First-principles data

We ran PBEsol on ThBiSe (space group P4/nmm) (on the lattice of ThSbSe) (remark: without LO-TO splitting) and found that its top optical phonon is 166 cm⁻¹.
When Mg3SeTe2 (space group No. 156) is calculated with MACE-MPA-0 (machine-learned potential) (remark: without LO-TO splitting), the top optical phonon is 280 cm⁻¹.
We ran PBEsol on a 2D sheet of carbon (uniaxially strained in-plane by +2%, normal to a shortest lattice vector) (remark: doubtful: the k-mesh, or the interpolation on it, may be too coarse; without LO-TO splitting) and found that its top optical phonon is 1546 cm⁻¹.
We ran r2SCAN on B2 GaIr (remark: without LO-TO splitting) and found that its top optical phonon is 173 cm⁻¹.